binary-encounter-Bethe (BEB) theory on Hartree-Fock orbitals with an ωB97M-V threshold predicts that gaseous Fe(CO)3(py) (name: tricarbonyl(pyridine)iron) (remark: not checked against measurements) has a total ionization cross section at an incident electron energy of 8 eV of 0.385 Å², a total ionization cross section at an incident electron energy of 10 eV of 0.986 Å², a total ionization cross section at an incident electron energy of 12 eV of 1.57 Å², a total ionization cross section at an incident electron energy of 15 eV of 2.81 Å², a total ionization cross section at an incident electron energy of 20 eV of 6.11 Å² and a total ionization cross section at an incident electron energy of 30 eV of 12.7 Å².

binary-encounter-Bethe (BEB) theory on G0W0 levels//ωB97X-D3(BJ) predicts that gaseous CoCp(C2Me2) (name: (2-butyne)(cyclopentadienyl)cobalt) (remark: not checked against measurements; a ground state's spin is unsure) has a total ionization cross section at an incident electron energy of 8 eV of 0.0963 Å², a total ionization cross section at an incident electron energy of 10 eV of 0.931 Å², a total ionization cross section at an incident electron energy of 12 eV of 2.28 Å², a total ionization cross section at an incident electron energy of 15 eV of 4.84 Å², a total ionization cross section at an incident electron energy of 20 eV of 10.3 Å² and a total ionization cross section at an incident electron energy of 30 eV of 18.4 Å².

binary-encounter-Bethe (BEB) theory on Hartree-Fock orbitals with an ωB97M-V threshold predicts that gaseous MgCp2(NH3) (name: amminebis(cyclopentadienyl)magnesium) (remark: not checked against measurements) has a total ionization cross section at an incident electron energy of 8 eV of 0.200 Å², a total ionization cross section at an incident electron energy of 10 eV of 1.96 Å², a total ionization cross section at an incident electron energy of 12 eV of 3.79 Å², a total ionization cross section at an incident electron energy of 15 eV of 6.56 Å², a total ionization cross section at an incident electron energy of 20 eV of 12.2 Å² and a total ionization cross section at an incident electron energy of 30 eV of 20.5 Å².

binary-encounter-Bethe (BEB) theory on G0W0 levels//ωB97X-D3(BJ) gives gaseous Sb(SH)2 (name: bis(sulfanyl)antimony) (remark: not checked against measurements) a total ionization cross section at an incident electron energy of 8 eV of 0.0898 Å², a total ionization cross section at an incident electron energy of 10 eV of 0.549 Å², a total ionization cross section at an incident electron energy of 12 eV of 1.86 Å², a total ionization cross section at an incident electron energy of 15 eV of 4.25 Å², a total ionization cross section at an incident electron energy of 20 eV of 7.74 Å² and a total ionization cross section at an incident electron energy of 30 eV of 11.8 Å².

binary-encounter-Bethe (BEB) theory on G0W0 levels//ωB97X-D3(BJ) predicts that gaseous Co(CO)(NO)(thf) (name: carbonyl(nitrosyl)(tetrahydrofuran)cobalt) (remark: not checked against measurements; spin-contaminated) has a total ionization cross section at an incident electron energy of 8 eV of 0.156 Å², a total ionization cross section at an incident electron energy of 10 eV of 0.820 Å², a total ionization cross section at an incident electron energy of 12 eV of 1.56 Å², a total ionization cross section at an incident electron energy of 15 eV of 3.07 Å², a total ionization cross section at an incident electron energy of 20 eV of 7.24 Å² and a total ionization cross section at an incident electron energy of 30 eV of 14.2 Å².

binary-encounter-Bethe (BEB) theory on G0W0 levels//ωB97X-D3(BJ) predicts that gaseous Al(iPr) (name: isopropylaluminium) (remark: not checked against measurements) has a total ionization cross section at an incident electron energy of 8 eV of 0.154 Å², a total ionization cross section at an incident electron energy of 10 eV of 0.879 Å², a total ionization cross section at an incident electron energy of 12 eV of 1.63 Å², a total ionization cross section at an incident electron energy of 15 eV of 3.36 Å², a total ionization cross section at an incident electron energy of 20 eV of 6.46 Å² and a total ionization cross section at an incident electron energy of 30 eV of 10.4 Å².

binary-encounter-Bethe (BEB) theory on G0W0 levels//ωB97X-D3(BJ) gives gaseous Mo(CO)5(PH3) (name: pentacarbonyl(phosphine)molybdenum) (remark: not checked against measurements) a total ionization cross section at an incident electron energy of 8 eV of 0.0511 Å², a total ionization cross section at an incident electron energy of 10 eV of 1.16 Å², a total ionization cross section at an incident electron energy of 12 eV of 2.25 Å², a total ionization cross section at an incident electron energy of 15 eV of 4.06 Å², a total ionization cross section at an incident electron energy of 20 eV of 9.23 Å² and a total ionization cross section at an incident electron energy of 30 eV of 17.3 Å².

binary-encounter-Bethe (BEB) theory on G0W0 levels//ωB97X-D3(BJ) predicts that gaseous P(NH2) (name: amidophosphorus) (remark: not checked against measurements; a ground state's spin is unsure) has a total ionization cross section at an incident electron energy of 8 eV of 0.0256 Å², a total ionization cross section at an incident electron energy of 10 eV of 0.396 Å², a total ionization cross section at an incident electron energy of 12 eV of 0.923 Å², a total ionization cross section at an incident electron energy of 15 eV of 1.92 Å², a total ionization cross section at an incident electron energy of 20 eV of 3.38 Å² and a total ionization cross section at an incident electron energy of 30 eV of 5.35 Å².

binary-encounter-Bethe (BEB) theory on G0W0 levels//ωB97X-D3(BJ) gives gaseous Zn(NH2) (name: amidozinc) (remark: not checked against measurements) a total ionization cross section at an incident electron energy of 8 eV of 0.00681 Å², a total ionization cross section at an incident electron energy of 10 eV of 0.339 Å², a total ionization cross section at an incident electron energy of 12 eV of 0.836 Å², a total ionization cross section at an incident electron energy of 15 eV of 1.59 Å², a total ionization cross section at an incident electron energy of 20 eV of 2.79 Å² and a total ionization cross section at an incident electron energy of 30 eV of 4.45 Å².

binary-encounter-Bethe (BEB) theory on G0W0 levels//ωB97X-D3(BJ) predicts that gaseous Mo(C2H4)(CO)2 (name: dicarbonyl(ethylene)molybdenum) (remark: not checked against measurements) has a total ionization cross section at an incident electron energy of 8 eV of 0.193 Å², a total ionization cross section at an incident electron energy of 10 eV of 1.33 Å², a total ionization cross section at an incident electron energy of 12 eV of 2.56 Å², a total ionization cross section at an incident electron energy of 15 eV of 4.55 Å², a total ionization cross section at an incident electron energy of 20 eV of 8.59 Å² and a total ionization cross section at an incident electron energy of 30 eV of 14.1 Å².

binary-encounter-Bethe (BEB) theory on G0W0 levels//ωB97X-D3(BJ) predicts that gaseous Ga(NEt2)3 (name: tris(diethylamido)gallium) (remark: not checked against measurements) has a total ionization cross section at an incident electron energy of 8 eV of 0.0952 Å², a total ionization cross section at an incident electron energy of 10 eV of 1.12 Å², a total ionization cross section at an incident electron energy of 12 eV of 2.41 Å², a total ionization cross section at an incident electron energy of 15 eV of 7.04 Å², a total ionization cross section at an incident electron energy of 20 eV of 17.4 Å² and a total ionization cross section at an incident electron energy of 30 eV of 32.3 Å².

binary-encounter-Bethe (BEB) theory on G0W0 levels//ωB97X-D3(BJ) predicts that gaseous HfF(NMe2) (name: (dimethylamido)fluorohafnium) (remark: not checked against measurements) has a total ionization cross section at an incident electron energy of 8 eV of 0.694 Å², a total ionization cross section at an incident electron energy of 10 eV of 1.74 Å², a total ionization cross section at an incident electron energy of 12 eV of 2.78 Å², a total ionization cross section at an incident electron energy of 15 eV of 4.29 Å², a total ionization cross section at an incident electron energy of 20 eV of 7.33 Å² and a total ionization cross section at an incident electron energy of 30 eV of 11.4 Å².

binary-encounter-Bethe (BEB) theory on Hartree-Fock orbitals with an ωB97M-V threshold predicts that gaseous Ni(dmae)2 (name: bis(2-dimethylaminoethoxo)nickel) (remark: not checked against measurements) has a total ionization cross section at an incident electron energy of 8 eV of 0.229 Å², a total ionization cross section at an incident electron energy of 10 eV of 0.587 Å², a total ionization cross section at an incident electron energy of 12 eV of 1.33 Å², a total ionization cross section at an incident electron energy of 15 eV of 3.26 Å², a total ionization cross section at an incident electron energy of 20 eV of 8.49 Å² and a total ionization cross section at an incident electron energy of 30 eV of 17.4 Å².

binary-encounter-Bethe (BEB) theory on G0W0 levels//ωB97X-D3(BJ) gives gaseous W(OMe)3 (name: trimethoxotungsten) (remark: not checked against measurements) a total ionization cross section at an incident electron energy of 8 eV of 0.964 Å², a total ionization cross section at an incident electron energy of 10 eV of 1.96 Å², a total ionization cross section at an incident electron energy of 12 eV of 3.09 Å², a total ionization cross section at an incident electron energy of 15 eV of 5.30 Å², a total ionization cross section at an incident electron energy of 20 eV of 9.61 Å² and a total ionization cross section at an incident electron energy of 30 eV of 15.7 Å².

binary-encounter-Bethe (BEB) theory on G0W0 levels//ωB97X-D3(BJ) predicts that gaseous AsH(NH2) (name: amidohydridoarsenic) (remark: not checked against measurements) has a total ionization cross section at an incident electron energy of 8 eV of 0.0520 Å², a total ionization cross section at an incident electron energy of 10 eV of 0.366 Å², a total ionization cross section at an incident electron energy of 12 eV of 0.919 Å², a total ionization cross section at an incident electron energy of 15 eV of 2.03 Å², a total ionization cross section at an incident electron energy of 20 eV of 3.70 Å² and a total ionization cross section at an incident electron energy of 30 eV of 5.93 Å².

binary-encounter-Bethe (BEB) theory on G0W0 levels//ωB97X-D3(BJ) predicts that gaseous Co(CO)2(NO)(py) (name: dicarbonyl(nitrosyl)(pyridine)cobalt) (remark: not checked against measurements; spin-contaminated) has a total ionization cross section at an incident electron energy of 8 eV of 0.118 Å², a total ionization cross section at an incident electron energy of 10 eV of 0.797 Å², a total ionization cross section at an incident electron energy of 12 eV of 1.78 Å², a total ionization cross section at an incident electron energy of 15 eV of 3.63 Å², a total ionization cross section at an incident electron energy of 20 eV of 8.39 Å² and a total ionization cross section at an incident electron energy of 30 eV of 16.3 Å².

binary-encounter-Bethe (BEB) theory on G0W0 levels//ωB97X-D3(BJ) predicts that gaseous NbBr (name: niobium monobromide) (remark: not checked against measurements) has a total ionization cross section at an incident electron energy of 8 eV of 0.229 Å², a total ionization cross section at an incident electron energy of 10 eV of 1.22 Å², a total ionization cross section at an incident electron energy of 12 eV of 2.70 Å², a total ionization cross section at an incident electron energy of 15 eV of 5.00 Å², a total ionization cross section at an incident electron energy of 20 eV of 7.68 Å² and a total ionization cross section at an incident electron energy of 30 eV of 10.4 Å².

binary-encounter-Bethe (BEB) theory on G0W0 levels//ωB97X-D3(BJ) gives gaseous LaO (name: lanthanum monoxide) (remark: not checked against measurements) a total ionization cross section at an incident electron energy of 8 eV of 1.51 Å², a total ionization cross section at an incident electron energy of 10 eV of 2.45 Å², a total ionization cross section at an incident electron energy of 12 eV of 3.65 Å², a total ionization cross section at an incident electron energy of 15 eV of 5.04 Å², a total ionization cross section at an incident electron energy of 20 eV of 6.49 Å² and a total ionization cross section at an incident electron energy of 30 eV of 7.97 Å².

binary-encounter-Bethe (BEB) theory on G0W0 levels//ωB97X-D3(BJ) gives gaseous Ge(NMe2)3 (name: tris(dimethylamido)germanium) (remark: not checked against measurements) a total ionization cross section at an incident electron energy of 8 eV of 0.204 Å², a total ionization cross section at an incident electron energy of 10 eV of 1.24 Å², a total ionization cross section at an incident electron energy of 12 eV of 2.57 Å², a total ionization cross section at an incident electron energy of 15 eV of 5.44 Å², a total ionization cross section at an incident electron energy of 20 eV of 12.1 Å² and a total ionization cross section at an incident electron energy of 30 eV of 21.6 Å².